| compound | space group | system | functional | remark | energy of formation for net charge 0 with the electron chemical potential at the VBM [eV] | energy of formation for net charge -2 with the electron chemical potential at the VBM [eV] | defect formation energy at mid-gap [eV] |
|---|---|---|---|---|---|---|---|
| Al$_4$Sb$_3$As | P-43m | $\mathrm{N_{Sb}}$, an ordered alloy, in the growth that favours it most, with chemical potentials relative to the elements of -2.87 eV for N and 0 eV for Sb | r2SCAN+rVV10 with HSE06 band edges | not checked against measurements | 2.90 | 6.18 | 2.90 |